1. cubic Y2O3 (Ia-3), Mn on Y's site, in its lowest form at each charge: r2SCAN (remark: the supercell may bias an open shell's anisotropy; not checked against measurements) minimum principal component of the elastic dipole tensor, charge state +1, Fermi level at the valence band maximum (positive for expansion) -17.8 eV, elastic dipole P_mid (intermediate eigenvalue, positive for outward expansion of the crystal), charge +1, EF = VBM -17.8 eV, largest elastic dipole eigenvalue at charge +1, Fermi energy at the valence-band maximum (positive if the lattice expands) -14.5 eV
2. SiH4 adsorbed on GaN(10-10) with one OH on each top Ga and one H on each top N, coverage 1.01 per nm², intact: RPBE-D3//r²SCAN+rVV10 (remark: not checked against measurements) E_ads (negative for stable adsorption) -0.30 eV
3. Ti-doped 2H-WSe2 monolayer (free-standing) with Ti replacing W and a neighbouring adsorbed H atom: HSE06 (remark: the same atoms are lower as another defect; not checked against measurements) formation energy when neutral (from hcp Ti, H2 gas and bcc W) -0.15 eV
4. individual Ag atom on the (100) surface of Pd: PBEsol shortest distance to an Pd atom at the transition state of the lowest-barrier hop 2.60 Å, height above the topmost atom of the clean surface at the saddle point of the lowest-barrier hop 2.12 Å, net Bader charge at the saddle point of the lowest-energy hopping path 0.16 e, Hirshfeld spin moment (absolute value) of the diffusing adatom at the top of the lowest hopping barrier 0.00 μ_B
5. α-quartz silicon(IV) oxide, Sn-for-Si substitution: r²SCAN with HSE06 band edges (remark: a charge may not be stable) ZPL energy for hole capture by the -1 charge state 6.11 eV, lattice relaxation energy for hole capture by the -1 charge state 1.99 eV, mean energy of the phonons coupled to hole capture by a centre of charge -1 62 meV, lower bound on the Huang–Rhys factor S for hole capture in charge state -1 32.0, classical activation barrier to radiationless hole capture at a centre of charge -1 2.14 eV, emission bandwidth at 300 K for hole capture by a center of charge -1 0.91 eV
6. the reaction H2* + I* → HI* + H* on Si-terminated TaSi2(10-12): harmonic transition-state theory on rev-vdW-DF2 (remark: this method missed its lab check on barriers; the surface itself rearranges) log10 of the forward rate constant in site⁻¹ s⁻¹ at 200 °C and unit coverages -3.8, log10 of the forward rate constant in site⁻¹ s⁻¹ at 300 °C and unit coverages -1.5, log10 of the forward rate constant in site⁻¹ s⁻¹ at 400 °C and unit coverages 0.2
7. a 4-layer stack of MoSe2 in AbA BaB AbA BaB stacking, sites lettered from the bottom, anions in capitals: optB86b-vdW (remark: not checked against measurements) V_2 − V_1 (mean electrostatic potential at each layer's atoms, layers numbered from the bottom) 8.8 mV, V_3 − V_2 (mean electrostatic potential at each layer's atoms, layers numbered from the bottom) 0.0 mV, V_4 − V_3 (mean electrostatic potential at each layer's atoms, layers numbered from the bottom) -8.8 mV
8. AlHMe2 adsorbed on bare Cu(111), coverage 1.14 per nm², intact: vdW-DF2 (remark: the same calculation in r2SCAN+rVV10 missed its lab check; counts from the monomer, though the vapour can be largely dimers) E_ads (negative for stable adsorption) -0.78 eV
9. NiAs-type nickel bismuthide (#194), r2SCAN structure: r2SCAN Fermi velocity averaged over the Fermi surface 7.59 ×10⁵ m/s
10. pair of neutral Na and Zr atoms in vacuum, lowest electronic state found, head-on collision, by centre-of-mass energy: scalar-relativistic LDA (remark: not checked against measurements) distance of closest approach r0 at E = 1000 eV 0.4826 Å, distance of closest approach r0 at E = 3000 eV 0.3152 Å
11. tetragonal (P42/nmc) Hf0.5Zr0.5O2 with Eu on 18.8% of the cation sites and compensating vacancies on 4.69% of the O sites, stress-free, one quasi-random Hf13Zr13Eu6O61 cell: HSE06 (remark: not checked against measurements; the tetragonal cell is distorted, and is tetragonal only on average; nearer to cubic than to tetragonal) min(apc, bpc, cpc) 5.154 Å, middle pseudocubic lattice parameter 5.163 Å, longest pseudocubic lattice parameter 5.164 Å
12. H-transfer step from adsorbed SiHF to the Rh(111) surface, SiHF* → SiF* + H*: rev-vdW-DF2 (remark: this method missed its lab check; the saddle is mainly another motion than the bond's breaking) ETS − EIS, with the adsorbed reactant as initial state 0.01 eV
13. bare AlN(10-10) surface, ordered monolayer of the thiol C18H38S (R-SH → RS* + H*, R = octadecyl, H* on a surface anion): r²SCAN+rVV10 on rev-vdW-DF2 geometries (remark: not checked against measurements; a small difference, which magnifies errors) ΔE_rxn per additional molecule for a coverage change from 2.59 to 3.24 nm⁻² (exothermic if negative) -4.1 eV, ΔE_rxn per additional molecule for a coverage change from 3.24 to 4.32 nm⁻² (exothermic if negative) -4.7 eV
14. wurtzite ZnO containing 25 at.% beryllium relative to total cations, (0001) film at 0% biaxial strain, one quasi-random Zn36Be12O48 cell: r²SCAN+rVV10 (remark: not checked against measurements) longitudinal acoustic velocity along c (open circuit) 7.01 km s⁻¹
15. an isolated pair of neutral Si and Cd atoms, lowest electronic state found, relative to the separate atoms: scalar-relativistic CCSD(T) (remark: not checked against measurements) interaction energy at a separation of 1.1 Å 68.16 eV, interaction energy at a separation of 1.2 Å 44.26 eV, interaction energy at a separation of 1.3 Å 29.30 eV, interaction energy at a separation of 1.4 Å 19.60 eV, interaction energy at a separation of 1.5 Å 13.11 eV, interaction energy at a separation of 1.6 Å 8.681 eV
16. germanium-doped tetragonal Hf0.5Zr0.5O2 (P42/nmc) with 6.25% of cation sites taken by Ge and 1.56% of O sites empty without charge compensation, stress-free, one quasi-random Hf15Zr15Ge2O63 cell: PBEsol (remark: not checked against measurements) average high-frequency dielectric constant ε∞ 5.39
17. amorphous InGaZnO4 of low density (4.75 g/cm³), In atom (neighbours O at 2.12, 2.12 and 2.13 Å; nearest metal In at 3.25 Å; 2.36 Å from the defect) with the most spin in its sphere at an O vacancy (charge +1; the missing O was bonded to 3 In and 1 Ga; nearest metals In at 2.3 Å, Ga at 2.3 Å, In at 2.4 Å, In at 2.5 Å and In at 3.6 Å): LAK on r²SCAN geometries (remark: a learned potential made the glass; this form is never the stable one in HSE06) integrated s spin density within the atom's PAW sphere 0.081 electrons, l = 1 projected spin population in the atom's PAW augmentation sphere 0.072 electrons, spin-up minus spin-down d occupation in the atom's PAW sphere 0.006 electrons
18. gas-phase dissociative ionization e⁻ + HiPr-amd → CH3CHNHC(CH3)NCH(CH3)2⁺ + CH3 + 2 e⁻, parent molecule: N,N'-diisopropylacetamidine: B2GP-PLYP-D3(BJ)//ωB97X-D3(BJ) (remark: this method's mean absolute error is over its lab check's limit) thermochemical threshold Eth(0 K) 8.86 eV
19. supported Co_6 cluster on bare TiC(100), lowest form found, unreacted with the surface: r²SCAN+rVV10 (remark: this method missed its lab check) energy gain per atom on clustering of isolated adatoms (positive if clustering is favorable) 0.97 eV, Eb = (E_slab + n E_atom − E_cluster/slab)/n 3.93 eV, E_frag (3 + 3 atoms, fragments adsorbed) 1.65 eV
20. methylated silica glass (SiCOH) with three Si atoms for every two methyl groups (simulation cell Si27C18O45H54), reaction Si-O + H2S → Si-SH + H-O of one molecule with one Si-O bond, at one 1.64 Å bond picked for a low product, with the attacked Si bonded to 3 O and 1 C, and the leaving O to 2 Si at an angle of 134° to the bond: r²SCAN on r²SCAN+rVV10 geometries (remark: barely checked against measurements; the glass is a bond-switching model; probably about 0.2 eV too low, to judge by coupled cluster on molecules; includes a lasting rearrangement of the glass) transition-state energy relative to the gas-phase molecule and pristine glass 2.14 eV
21. isolated slab with 8 metal-atom layers built from bulk ferroelectric Pca21 Hf0.5Zr0.5O2 in the (011) orientation, polar axis c, Hf and Zr in alternate planes, with 1 × (O²⁻ added on the positive face and O²⁻ taken off on the negative face) per 37 Å² cell: LDA on r²SCAN+rVV10 geometries (remark: not checked against measurements; it may have no barrier to the lower form; only metastable) difference in vacuum energy level, positively poled face minus negatively poled face 1.33 eV
22. pair of neutral Si and Co atoms in vacuum, lowest electronic state found, spin-unrestricted: scalar-relativistic r²SCAN ⟨S²⟩ at 0.2 Å 0.77, ⟨S²⟩ at 0.25 Å 0.76, ⟨S²⟩ at 0.3 Å 0.76, ⟨S²⟩ at 0.35 Å 0.76, ⟨S²⟩ at 0.4 Å 0.75, ⟨S²⟩ at 0.45 Å 3.75
23. the reaction TiHN* → TiN* + H* on N/Ti-terminated TiN(100): harmonic transition-state theory on rev-vdW-DF2 (remark: this method missed its lab check on barriers) log10 of the forward rate coefficient in s⁻¹ at 200 °C -0.9, log10 of the forward rate coefficient in s⁻¹ at 300 °C 1.6, log10 of the forward rate coefficient in s⁻¹ at 400 °C 3.4, log10 of the reverse rate constant in s⁻¹ at 300 °C, per site at unit coverages 10.1
24. a shorted capacitor of tetragonal (P4mm) PbTiO3 (001) between RuO2-ended SrRuO3(001) electrodes, 17 cation planes thick, ending in PbO, at -3% biaxial strain, cubic perovskite SrRuO3 strained to fit the film, abrupt single-domain model: LDA on r²SCAN+rVV10 geometries (remark: the same calculation in r2SCAN+rVV10 missed its lab check; sensitive to spin; carriers spilled into the film in r2SCAN+rVV10, so barriers and fields reflect a pinned band edge, not the interface; includes any change in the interface's bonding) electron barrier change ΔΦn upon polarization switching (away from the electrode minus toward it) 1.66 eV
25. SrF2(111) surface, reaction Sr(acac)* + F* → Sr vacancy + SrF(acac)(g) at a top Sr atom (originally bonded to 7 F), 1.29 nm² cell: RPBE//r²SCAN+rVV10 (remark: not checked against measurements) etch product desorption energy 3.50 eV
26. pristine Co(0001), reaction MoCl5 → MoCl4* + Cl* at a full inhibitor layer of 3-hexyne (bound by hexyne → C6H9* + ½ H2; 3.4 per nm²), 1.47 nm² cell, gas at 10 Pa: transition-state theory on r²SCAN+rVV10 (remark: not checked against measurements; each molecule is taken to wait as the bound ion; from a constrained structure, not a true saddle; the adsorbed precursor is ionized, so this holds only at about one per cell; with estimated vibrations) kB T² d ln k/dT for the reaction from the adsorbed state at 400 °C 0.37 eV, log₁₀ of the Arrhenius prefactor for the surface reaction starting from the adsorbed state, in s⁻¹, at 400 °C 12.1, common logarithm of the forward reaction rate coefficient (per second, from the adsorbed state) at 400 °C 9.3, log10 of the site-normalised forward rate (s⁻¹) at 400 °C, reverse step neglected 4.1
27. clean Si0.75Ge0.25(001)-2×1, band of the bend of SiH bonded to two Cl and Si (the higher in wavenumber of 2 such; one mode per cell) at the reacting site after the step SiH2Cl2(g) → SiHCl2* + H* (at the two atoms of one dimer (bare Si and bare Si)), 2.4 nm² cell: rev-vdW-DF2 (remark: not checked against measurements; the product may have lower forms) integrated IR absorption intensity per cell, polarised along the surface normal 0.1 km/mol
28. alpha-aluminium oxide (#167), pair made of a F-for-O substitution and a C-for-Al substitution, charge +2, atom: C with 3 O at 1.30 to 1.31 Å, part of the defect: r²SCAN ΔSCF (remark: such values missed their lab check) initial-state contribution to the C 1s core-level shift relative to substitutional C on the Al site in charge state +1 0.33 eV
29. an adlayer of NO on Ir(211), 1.09 nm² cell: rev-vdW-DF2 Φ at 16.4 adsorbates per nm² 5.39 eV, layer-averaged Bader charge of the adsorbates at a surface density of 16.4 nm⁻² -0.29 e
30. hydroxylated monoclinic HfO2(-111), with 2.3 terminal OH and 2.3 bridging OH per nm², C atom (in C10H24MoN3; bonded to N and 3 C; C-N 1.44 Å, C-C 1.53 to 1.54 Å) of the adsorbed product of the step O-H* + Mo(NtBu)2(NMe2)2 → O-Mo(NtBu)2(NMe2)* + HNMe2, coverage 0.76 per nm²: HSE06 ΔSCF on r²SCAN+rVV10 geometries (remark: its lab check passed, but had no case like this; the product may have lower forms) C 1s BE (vs. E_vac of the adsorbate-free surface, one-point calibration to experiment) 291.48 eV
31. asymmetric 53° grain boundary (12 -10 -2 3)/(-4 -6 10 13) in hcp Ru with interstitial O, site ranked 153 of 161 from the most stable by a learned potential, 0.77 solute atoms per nm²: r2SCAN d_min(O-Ru) 1.95 Å, O solute Bader net charge -1.05 e, Voronoi volume of the O solute 9.1 Å³
32. H interstitial near the amorphous Hf0.5Zr0.5O2/amorphous SiO2 interface, 4.5 Å into the amorphous Hf0.5Zr0.5O2 from interface 1, bonded to 1 O at charge +2, bonded to 1 Hf + 1 Zr at charge -2: r2SCAN (remark: one site in one model; one charge is only metastable; the glass itself may hold the carrier; the same calculation in HSE06 missed its lab check) defect level (+2/+1) above EV of a-Hf0.5Zr0.5O2 -0.32 eV